Calculated properties

| formula | case | functional | remark | binding energy Eb referenced to an isolated H atom, positive for a bound state, with the defect charge unchanged at +2 [eV] | binding energy Eb referenced to an isolated H atom, positive for a bound state, for the Fermi level at the valence band maximum of amorphous InGaZnO4 [eV] | energy required to remove the H atom to a free atom, with the Fermi level at midgap of amorphous InGaZnO4 [eV] | binding energy with respect to atomic H (positive = exothermic binding) at EF = EC of amorphous InGaZnO4 [eV] |
|---|---|---|---|---|---|---|---|
| near-interfacial V_O defect with one H atom added, a-HfO2 on a-InGaZnO4 | a-InGaZnO4 side of interface 1, d = 0.8 Å | HSE06 | one site in one model; a nearby site is lower; a lower state of another sort isn't counted; includes a wider rearrangement of the stack; a lower structure may be missing; the passivant doesn't stay bonded at the defect; not checked against measurements | 0.67 | 5.92 | 4.61 | 3.30 |